Calculated properties

solid Co(C8H5F3NO)3 (C8H5F3NO has SMILES [O-]C(=Cc1ccccn1)C(F)(F)F), molecular crystal, space group P21/c, 4 formula units per primitive cell by rev-vdW-DF2 → mean Co-O bond length 1.902 Å, mean Co-N bond length 1.952 Å, shortest intermolecular F-H contact 2.42 Å, shortest intermolecular C-C contact 3.31 Å, shortest intermolecular O-H contact 2.50 Å, shortest intermolecular Co-C contact 4.33 Å